DFT results

According to HSE06 on r2SCAN geometries (VASP), Na_i at the (0001) single Shockley SF (3,1) in silicon carbide (P63mc) (4H stacking, Zhdanov indices ordered towards the Si face, total charge +1 e) (remark: not checked against measurements; uncertain by about 0.005 eV from the potential step across the fault) has a ΔE_seg (most stable site in or adjacent to the polar fault vs. the side where the guest is lower in energy, < 0 if bound) of 0.007 eV.